Computed values

1. tin selenide (SnSe), two-dimensional crystal, biaxially strained in plane by +4.8%: PBE softest optical mode frequency at q = 0 (negative if unstable) 48.42 cm⁻¹
2. HfNb3S8 (Cmmm): MACE-MPA-0 (machine-learned potential) softest optical mode frequency at q = 0 (negative if unstable) 60.29 cm⁻¹
3. ordered Hg₀.₅Zn₀.₅S (P3m1): PBEsol softest optical mode frequency at q = 0 (negative if unstable) 36.86 cm⁻¹
4. 3R-molybdenum disulfide, +0.75% equibiaxial strain in (0001): LDA softest optical mode frequency at q = 0 (negative if unstable) 290.4 cm⁻¹
5. hexagonal-diamond Ge (P63/mmc), +1.5% biaxial strain in the (0001) plane, other dimensions held: SevenNet-l3i5 (machine-learned potential) softest optical mode frequency at q = 0 (negative if unstable) 67.11 cm⁻¹
6. Co₃Mn (Pm-3m): MEAM (force field) softest optical mode frequency at q = 0 (negative if unstable) 182.2 cm⁻¹
7. InBSb₂ (P-4m2): PBE softest optical mode frequency at q = 0 (negative if unstable) 41.94 cm⁻¹
8. silica (SiO₂) (I4₁/amd), -1.6% axial strain in the [100] direction: SevenNet-0+D3(BJ) (machine-learned potential) softest optical mode frequency at q = 0 (negative if unstable) 303.6 cm⁻¹
9. BaCuSeF (P4/nmm): WC softest optical mode frequency at q = 0 (negative if unstable) 25.18 cm⁻¹
10. D019 yttrium trialuminide, -2.4% equibiaxial strain in (0001): PBEsol softest optical mode frequency at q = 0 (negative if unstable) 135.6 cm⁻¹
11. BaSr2Zr3O9 (P4/mmm): MACE-MPA-0 (machine-learned potential) softest optical mode frequency at q = 0 (negative if unstable) -71.20 cm⁻¹
12. half-Heusler ScAuSn (F-43m), +3% strain along the [001] axis, no transverse cell relaxation: r2SCAN softest optical mode frequency at q = 0 (negative if unstable) 140.5 cm⁻¹
13. HfSSe (P3m1): PBE+D3(BJ) softest optical mode frequency at q = 0 (negative if unstable) 108.5 cm⁻¹, mean electronic dielectric constant ε∞ 11.01, orientationally averaged refractive index in the long-wavelength limit 3.318 [measured: HfSSe (CdI2 type, P-3m1): electronic permittivity = 9.8 (in the basal plane, 298 K, infrared reflectance)]
14. InGa₂As₂Sb (I-4m2), [110], [001] shear strain component = +2.4%: PET-OMat-S (machine-learned potential) softest optical mode frequency at q = 0 (negative if unstable) 54.05 cm⁻¹
15. cubic Ag2O (Pn-3m): PBE softest optical mode frequency at q = 0 (negative if unstable) 44.85 cm⁻¹
16. B₂NP (R3m), +1% equibiaxial strain in (0001): PET-MAD-S 1.6 (machine-learned potential) softest optical mode frequency at q = 0 (negative if unstable) 310.3 cm⁻¹